Relaxed structures from a DFT study of Ti on Si's site at the perfect 60° dislocation in Si (Fd-3m)

They can include metastable forms and reference structures, such as a clean host or a free molecule. Learned potentials proposed many of the starting structures, and made any amorphous part.

The defect in the dipole's cell (Si575Ti), relaxed in r2SCAN:
576
Lattice="18.2425 -18.9558 -1.0481 21.6862 18.9558 0.6063 0 0 15.3992" pbc="T T T"
Si 23.826 -0.409 -0.182
Si 25.963 0.441 -0.193
Si 17.628 -2.764 -0.061
Si 19.82 -16.199 0.007
Si 22.106 -15.401 0.021
Si 22.259 -5.928 0.049
Si 15.478 -3.599 0.007
Si 22.107 -3.563 -0.033
Si 24.316 -2.744 -0.014
Si 15.48 -15.431 0.064
Si 15.635 -13.08 0.133
Si 22.272 -13.033 0.07
Si 24.546 -12.271 0.111
Si 17.841 -12.25 0.087
Si 17.889 -9.891 0.105
Si 24.591 -9.876 0.108
Si 20.099 -9.086 0.081
Si 13.499 -6.833 0.144
Si 20.048 -6.724 0.05
Si 26.842 -6.65 0.122
Si 15.641 -5.951 0.086
Si 29.095 -3.304 0.14
Si 11.299 -3.18 0.142
Si 13.54 -9.15 0.173
Si 26.847 -9.076 0.167
Si 29.094 -5.758 0.186
Si 11.341 -9.88 0.34
Si 31.536 -2.632 0.349
Si 10.893 -0.932 0.33
Si 32.228 -0.322 0.444
Si 9.127 -6.142 0.48
Si 38.793 -0.423 0.509
Si 34.502 0.401 0.514
Si 6.912 -6.783 0.602
Si 9.144 -3.856 0.586
Si 34.947 2.736 0.726
Si 5.002 -2.733 0.753
Si 30.793 3.843 0.894
Si 33.024 6.77 0.877
Si 5.441 -0.402 0.967
Si 7.714 0.314 1.037
Si 1.144 0.414 0.971
Si 30.809 6.129 0.999
Si 8.402 2.622 1.133
Si 28.596 9.867 1.139
Si 29.045 0.916 1.151
Si 28.638 3.164 1.339
Si 10.842 3.29 1.341
Si 10.841 5.743 1.296
Si 26.438 6.818 1.336
Si 13.081 9.061 1.314
Si 26.396 9.136 1.307
Si 24.325 13.1 1.346
Si 17.664 5.895 1.434
Si 24.299 5.931 1.395
Si 13.094 6.635 1.36
Ti 19.835 9.048 1.404
Si 15.335 9.865 1.373
Si 22.169 9.949 1.355
Si 15.386 12.259 1.37
Si 22.122 12.286 1.392
Si 17.659 13.025 1.411
Si 24.471 15.443 1.416
Si 15.612 2.711 1.496
Si 22.314 2.736 1.543
Si 17.817 3.531 1.515
Si 24.461 3.578 1.475
Si 19.923 6.543 1.451
Si 17.828 15.393 1.46
Si 20.116 16.19 1.473
Si 13.973 -0.463 1.675
Si 20.54 -0.417 1.728
Si 16.113 0.377 1.664
Si 22.719 0.396 1.735
Si 27.185 -0.294 1.756
Si 18.756 -15.398 1.944
Si 18.757 -3.57 1.88
Si 25.545 -3.501 1.943
Si 14.375 -2.812 1.926
Si 20.941 -2.764 1.87
Si 16.519 -16.236 1.967
Si 18.927 -13.038 2.001
Si 21.166 -12.238 1.996
Si 21.217 -9.871 2.005
Si 16.794 -9.098 2.035
Si 23.455 -9.082 2.022
Si 16.737 -6.745 2.011
Si 23.419 -6.702 1.985
Si 18.922 -5.93 1.967
Si 25.654 -5.886 2.023
Si 12.363 -3.91 2.046
Si 27.785 -2.608 2
Si 14.575 -12.261 2.066
Si 14.611 -9.925 2.094
Si 27.97 -9.923 2.111
Si 30.226 -6.62 2.136
Si 12.435 -6.191 2.122
Si 32.516 -5.878 2.244
Si 10.236 -9.163 2.303
Si 32.637 -3.492 2.281
Si 34.984 -2.756 2.346
Si 31.168 0.714 2.265
Si 10.229 -6.863 2.365
Si 35.498 -0.426 2.435
Si 8.126 -2.951 2.546
Si 37.769 0.383 2.453
Si 5.865 -5.963 2.551
Si 5.939 -3.635 2.647
Si 33.954 3.616 2.669
Si 10.847 -0.899 2.776
Si 31.751 2.938 2.76
Si 34.055 5.946 2.773
Si 2.189 -0.393 2.897
Si 4.478 0.408 2.936
Si 8.569 -0.669 2.958
Si 4.952 2.744 2.994
Si 29.716 6.828 2.975
Si 29.698 9.131 3.034
Si 7.299 3.465 3.059
Si 7.418 5.856 3.093
Si 27.55 6.049 3.242
Si 9.707 6.598 3.197
Si 11.956 9.902 3.221
Si 25.316 9.934 3.234
Si 12.148 2.623 3.323
Si 14.285 5.875 3.307
Si 16.52 6.69 3.349
Si 23.193 6.72 3.318
Si 16.445 9.071 3.324
Si 23.144 9.077 3.302
Si 18.764 12.261 3.348
Si 25.343 12.262 3.258
Si 21.016 13.036 3.332
Si 25.56 2.794 3.419
Si 14.394 3.491 3.385
Si 27.645 3.724 3.371
Si 21.029 5.861 3.398
Si 18.647 9.909 3.434
Si 21.19 15.396 3.389
Si 23.435 16.226 3.371
Si 12.69 0.304 3.503
Si 18.992 2.742 3.463
Si 21.19 3.515 3.47
Si 17.222 -0.429 3.632
Si 19.385 0.395 3.624
Si 23.93 -0.397 3.684
Si 26.094 0.486 3.685
Si 22.11 -3.557 3.816
Si 17.635 -2.771 3.796
Si 24.326 -2.744 3.838
Si 19.82 -16.195 3.859
Si 15.465 -15.43 3.9
Si 22.103 -15.394 3.87
Si 22.27 -13.029 3.919
Si 17.839 -12.251 3.934
Si 20.099 -9.086 3.928
Si 20.049 -6.721 3.896
Si 15.64 -5.958 3.941
Si 22.263 -5.924 3.897
Si 15.488 -3.604 3.852
Si 11.222 -2.999 3.856
Si 15.629 -13.076 3.971
Si 24.543 -12.267 3.958
Si 17.888 -9.891 3.953
Si 24.589 -9.875 3.956
Si 26.845 -9.077 4.016
Si 13.512 -6.873 4.048
Si 26.837 -6.652 3.97
Si 29.087 -5.762 4.031
Si 29.079 -3.312 3.981
Si 13.543 -9.183 4.052
Si 11.337 -9.904 4.195
Si 31.503 -2.638 4.188
Si 32.057 -0.301 4.205
Si 9.137 -6.096 4.318
Si 34.401 0.413 4.323
Si 6.924 -6.755 4.444
Si 9.136 -3.798 4.41
Si 38.804 -0.426 4.365
Si 5.016 -2.747 4.62
Si 34.922 2.737 4.559
Si 33.014 6.744 4.735
Si 1.133 0.421 4.816
Si 30.801 3.785 4.769
Si 5.535 -0.422 4.857
Si 30.801 6.084 4.861
Si 7.88 0.289 4.975
Si 8.432 2.625 4.993
Si 28.606 9.892 4.985
Si 26.427 6.857 5.133
Si 26.403 9.168 5.133
Si 10.855 3.296 5.2
Si 10.845 5.746 5.151
Si 24.299 5.94 5.24
Si 13.094 6.634 5.212
Si 13.068 9.06 5.173
Si 15.316 9.86 5.238
Si 22.045 9.88 5.226
Si 22.097 12.241 5.246
Si 15.389 12.255 5.224
Si 24.308 13.066 5.209
Si 15.611 2.722 5.343
Si 28.716 2.984 5.325
Si 24.45 3.584 5.331
Si 17.672 5.904 5.287
Si 19.886 6.697 5.289
Si 19.836 9.065 5.277
Si 17.658 13.04 5.274
Si 17.829 15.4 5.319
Si 24.473 15.421 5.28
Si 20.116 16.19 5.324
Si 22.313 2.726 5.402
Si 17.827 3.536 5.367
Si 13.844 -0.504 5.498
Si 16.011 0.374 5.499
Si 20.553 -0.419 5.559
Si 22.722 0.391 5.56
Si 18.761 -3.574 5.734
Si 20.944 -2.765 5.72
Si 27.248 -0.321 5.679
Si 16.504 -16.23 5.81
Si 18.748 -15.401 5.793
Si 21.163 -12.241 5.847
Si 23.415 -6.707 5.836
Si 18.93 -5.932 5.818
Si 12.293 -3.738 5.809
Si 25.541 -3.511 5.797
Si 14.379 -2.812 5.764
Si 18.923 -13.041 5.851
Si 14.593 -12.275 5.921
Si 21.213 -9.873 5.855
Si 16.8 -9.096 5.886
Si 23.451 -9.086 5.872
Si 16.746 -6.742 5.862
Si 12.388 -6.063 5.938
Si 25.649 -5.893 5.875
Si 27.787 -2.64 5.859
Si 14.629 -9.949 5.953
Si 27.965 -9.918 5.963
Si 30.225 -6.612 5.985
Si 10.243 -9.144 6.144
Si 32.515 -5.868 6.09
Si 32.636 -3.475 6.123
Si 10.222 -6.842 6.205
Si 34.98 -2.744 6.193
Si 35.458 -0.409 6.248
Si 31.369 0.657 6.222
Si 37.748 0.389 6.284
Si 5.882 -5.957 6.406
Si 8.186 -2.95 6.419
Si 29.091 0.883 6.405
Si 5.982 -3.627 6.511
Si 33.998 3.626 6.532
Si 31.813 2.939 6.633
Si 34.072 5.952 6.628
Si 2.168 -0.393 6.727
Si 4.438 0.417 6.745
Si 4.95 2.748 6.835
Si 29.708 6.849 6.814
Si 8.77 -0.726 6.915
Si 7.298 3.479 6.9
Si 7.416 5.865 6.938
Si 29.705 9.149 6.876
Si 9.705 6.604 7.046
Si 27.574 3.892 7.135
Si 27.504 6.174 7.059
Si 23.142 9.084 7.142
Si 11.95 9.907 7.076
Si 25.327 9.912 7.085
Si 25.362 12.249 7.113
Si 12.151 2.592 7.181
Si 14.392 3.482 7.238
Si 14.281 5.867 7.159
Si 21.016 5.909 7.218
Si 16.515 6.685 7.197
Si 23.199 6.73 7.168
Si 16.475 9.065 7.159
Si 18.716 9.854 7.189
Si 18.769 12.225 7.185
Si 21.008 13.027 7.18
Si 21.18 15.388 7.236
Si 23.418 16.226 7.212
Si 18.998 2.744 7.313
Si 25.563 2.792 7.256
Si 21.183 3.548 7.304
Si 17.222 -0.421 7.447
Si 12.753 0.278 7.426
Si 23.828 -0.413 7.524
Si 19.399 0.396 7.455
Si 25.963 0.441 7.508
Si 17.628 -2.763 7.639
Si 19.82 -16.2 7.707
Si 22.106 -15.402 7.72
Si 22.259 -5.928 7.749
Si 15.478 -3.598 7.707
Si 22.106 -3.563 7.667
Si 24.317 -2.747 7.688
Si 15.48 -15.429 7.764
Si 15.635 -13.079 7.832
Si 22.271 -13.034 7.769
Si 24.544 -12.272 7.81
Si 17.841 -12.249 7.786
Si 17.888 -9.89 7.805
Si 24.587 -9.877 7.807
Si 20.099 -9.086 7.781
Si 13.5 -6.832 7.843
Si 20.048 -6.724 7.75
Si 26.84 -6.651 7.821
Si 15.642 -5.95 7.786
Si 29.093 -3.304 7.839
Si 11.299 -3.179 7.841
Si 13.543 -9.15 7.872
Si 26.84 -9.076 7.866
Si 29.093 -5.757 7.885
Si 11.345 -9.88 8.039
Si 31.534 -2.63 8.048
Si 10.893 -0.931 8.03
Si 32.227 -0.321 8.143
Si 9.128 -6.141 8.18
Si 38.793 -0.423 8.209
Si 34.5 0.408 8.213
Si 6.914 -6.783 8.301
Si 9.144 -3.856 8.285
Si 34.946 2.741 8.426
Si 4.99 -2.746 8.453
Si 30.795 3.843 8.594
Si 33.025 6.771 8.577
Si 5.434 -0.411 8.666
Si 7.709 0.31 8.737
Si 1.144 0.413 8.671
Si 30.811 6.128 8.698
Si 8.399 2.619 8.832
Si 28.598 9.867 8.838
Si 29.046 0.916 8.85
Si 28.641 3.164 9.038
Si 10.841 3.288 9.041
Si 10.839 5.742 8.995
Si 26.438 6.818 9.036
Si 13.082 9.06 9.014
Si 26.399 9.137 9.005
Si 24.302 13.069 9.046
Si 17.677 5.91 9.133
Si 24.296 5.936 9.095
Si 13.092 6.633 9.059
Si 19.889 6.706 9.134
Si 19.838 9.07 9.101
Si 15.339 9.862 9.073
Si 22.048 9.877 9.073
Si 22.096 12.237 9.093
Si 15.388 12.257 9.07
Si 17.663 13.022 9.111
Si 24.457 15.42 9.116
Si 15.623 2.724 9.195
Si 22.313 2.743 9.244
Si 17.831 3.544 9.216
Si 24.46 3.582 9.175
Si 17.829 15.392 9.16
Si 20.116 16.19 9.173
Si 13.976 -0.458 9.374
Si 20.541 -0.416 9.428
Si 16.115 0.387 9.363
Si 22.718 0.4 9.436
Si 27.186 -0.295 9.456
Si 18.755 -15.398 9.643
Si 18.757 -3.569 9.58
Si 25.546 -3.504 9.643
Si 14.377 -2.808 9.626
Si 20.941 -2.763 9.57
Si 16.519 -16.235 9.667
Si 18.927 -13.038 9.7
Si 21.166 -12.238 9.695
Si 21.216 -9.871 9.705
Si 16.795 -9.098 9.736
Si 23.453 -9.082 9.723
Si 16.738 -6.744 9.711
Si 23.419 -6.702 9.685
Si 18.922 -5.929 9.667
Si 25.654 -5.887 9.723
Si 12.365 -3.906 9.745
Si 27.785 -2.609 9.7
Si 14.575 -12.261 9.766
Si 14.612 -9.924 9.794
Si 27.964 -9.923 9.807
Si 30.226 -6.619 9.834
Si 12.436 -6.189 9.821
Si 32.516 -5.878 9.942
Si 10.242 -9.162 10.001
Si 32.636 -3.49 9.979
Si 34.981 -2.75 10.039
Si 31.168 0.714 9.965
Si 10.231 -6.862 10.064
Si 35.497 -0.421 10.131
Si 5.866 -5.962 10.249
Si 8.125 -2.95 10.245
Si 37.768 0.385 10.152
Si 5.939 -3.636 10.346
Si 33.954 3.618 10.37
Si 10.847 -0.897 10.475
Si 31.751 2.938 10.461
Si 34.055 5.947 10.474
Si 2.188 -0.396 10.596
Si 4.477 0.406 10.635
Si 8.568 -0.669 10.657
Si 4.951 2.743 10.693
Si 29.718 6.828 10.673
Si 29.705 9.131 10.729
Si 7.298 3.464 10.758
Si 7.417 5.855 10.792
Si 27.552 6.048 10.94
Si 9.705 6.597 10.896
Si 11.949 9.903 10.914
Si 25.311 9.937 10.923
Si 12.149 2.623 11.021
Si 14.284 5.876 11.005
Si 16.519 6.69 11.044
Si 23.191 6.727 11.019
Si 16.478 9.071 11.007
Si 23.138 9.083 10.991
Si 18.72 9.858 11.014
Si 18.773 12.229 11.035
Si 25.345 12.263 10.957
Si 21.013 13.031 11.028
Si 25.561 2.795 11.116
Si 14.396 3.493 11.084
Si 21.178 3.552 11.147
Si 27.647 3.723 11.07
Si 21.008 5.912 11.065
Si 21.189 15.392 11.086
Si 23.433 16.222 11.069
Si 12.691 0.305 11.202
Si 18.994 2.745 11.162
Si 17.223 -0.425 11.33
Si 19.387 0.398 11.324
Si 23.932 -0.401 11.38
Si 26.095 0.486 11.383
Si 22.11 -3.557 11.515
Si 17.636 -2.768 11.495
Si 24.327 -2.746 11.537
Si 19.82 -16.195 11.557
Si 15.465 -15.43 11.6
Si 22.103 -15.394 11.569
Si 22.27 -13.029 11.618
Si 17.839 -12.251 11.634
Si 20.099 -9.086 11.629
Si 20.049 -6.721 11.596
Si 15.641 -5.957 11.641
Si 22.262 -5.924 11.597
Si 15.489 -3.602 11.551
Si 11.222 -2.998 11.555
Si 15.629 -13.076 11.671
Si 24.543 -12.267 11.658
Si 17.888 -9.891 11.653
Si 24.59 -9.875 11.656
Si 26.845 -9.077 11.715
Si 13.513 -6.872 11.748
Si 26.838 -6.653 11.67
Si 29.088 -5.763 11.73
Si 29.08 -3.312 11.681
Si 13.544 -9.182 11.752
Si 11.338 -9.903 11.896
Si 31.503 -2.638 11.887
Si 32.057 -0.301 11.905
Si 9.139 -6.095 12.017
Si 34.401 0.413 12.022
Si 6.926 -6.755 12.142
Si 9.138 -3.797 12.109
Si 38.804 -0.426 12.063
Si 5.016 -2.746 12.319
Si 34.922 2.737 12.26
Si 33.014 6.744 12.436
Si 1.133 0.421 12.514
Si 30.801 3.785 12.469
Si 5.535 -0.421 12.557
Si 30.801 6.084 12.561
Si 7.88 0.289 12.674
Si 8.432 2.625 12.692
Si 28.613 9.892 12.676
Si 10.845 5.746 12.849
Si 26.428 6.857 12.829
Si 26.412 9.168 12.815
Si 10.855 3.296 12.899
Si 24.3 5.94 12.938
Si 13.094 6.635 12.909
Si 13.068 9.06 12.856
Si 19.838 9.068 12.93
Si 15.315 9.861 12.91
Si 22.05 9.881 12.923
Si 22.099 12.241 12.944
Si 15.389 12.256 12.921
Si 24.31 13.066 12.907
Si 15.612 2.723 13.042
Si 28.717 2.984 13.024
Si 24.451 3.584 13.028
Si 17.673 5.906 12.983
Si 19.886 6.701 12.986
Si 17.66 13.039 12.952
Si 17.829 15.4 13.003
Si 24.473 15.421 12.979
Si 20.116 16.191 13.019
Si 22.311 2.731 13.074
Si 17.827 3.538 13.066
Si 13.844 -0.504 13.197
Si 16.011 0.375 13.198
Si 22.721 0.394 13.246
Si 20.553 -0.418 13.258
Si 18.762 -3.574 13.433
Si 20.944 -2.765 13.419
Si 27.248 -0.321 13.378
Si 16.504 -16.231 13.51
Si 18.748 -15.401 13.492
Si 21.163 -12.241 13.547
Si 23.415 -6.707 13.536
Si 18.93 -5.932 13.518
Si 12.293 -3.739 13.509
Si 25.542 -3.512 13.496
Si 14.379 -2.812 13.463
Si 18.923 -13.041 13.55
Si 14.593 -12.275 13.621
Si 21.214 -9.873 13.555
Si 16.8 -9.096 13.586
Si 23.453 -9.086 13.572
Si 16.746 -6.742 13.561
Si 12.387 -6.063 13.637
Si 25.65 -5.894 13.575
Si 27.788 -2.64 13.559
Si 14.629 -9.949 13.654
Si 27.97 -9.918 13.66
Si 30.226 -6.613 13.683
Si 10.24 -9.144 13.844
Si 32.515 -5.868 13.787
Si 32.637 -3.476 13.821
Si 10.221 -6.842 13.904
Si 34.983 -2.75 13.886
Si 35.459 -0.414 13.945
Si 31.369 0.657 13.922
Si 37.749 0.387 13.983
Si 5.885 -5.956 14.104
Si 8.189 -2.949 14.118
Si 29.091 0.883 14.105
Si 5.985 -3.625 14.21
Si 33.999 3.625 14.233
Si 31.812 2.938 14.334
Si 34.072 5.951 14.329
Si 2.169 -0.389 14.426
Si 4.439 0.42 14.445
Si 4.951 2.75 14.534
Si 29.707 6.85 14.513
Si 8.771 -0.725 14.614
Si 7.299 3.48 14.599
Si 7.417 5.866 14.637
Si 29.702 9.15 14.575
Si 9.707 6.604 14.745
Si 27.573 3.892 14.834
Si 27.503 6.175 14.757
Si 16.441 9.067 14.839
Si 23.172 9.082 14.821
Si 11.957 9.907 14.768
Si 18.643 9.902 14.771
Si 25.35 9.912 14.769
Si 25.365 12.251 14.811
Si 12.15 2.591 14.879
Si 14.39 3.48 14.937
Si 14.281 5.867 14.857
Si 21.032 5.876 14.893
Si 16.516 6.686 14.893
Si 23.204 6.726 14.869
Si 18.763 12.255 14.873
Si 21.012 13.034 14.875
Si 21.182 15.393 14.933
Si 23.42 16.23 14.911
Si 18.996 2.744 15.012
Si 25.562 2.791 14.954
Si 21.192 3.523 14.986
Si 17.221 -0.423 15.145
Si 12.753 0.277 15.125
Si 19.398 0.396 15.155
